First-principles data

DFT-r2SCAN gives Cu5Zn7In (Imm2) a PDOS(E_F) of copper 3d orbitals per eV per atom of Cu of 0.043, a PDOS(E_F) of zinc 3d orbitals per eV per atom of Zn of 0.004, a PDOS(E_F) of indium 5s orbitals per eV per atom of In of 0.091 and a PDOS(E_F) of indium 5p orbitals per eV per atom of In of 0.19.